{"formula": "Li2CuCoO4", "sg": "Imma", "xc": "DFT-r2SCAN", "bulk elastic modulus [GPa]": 155}